First-principles data

With DFT-r2SCAN, we obtain for Cu3SbSe3 in P212121 an ε_∞ (r2SCAN) of 11.56.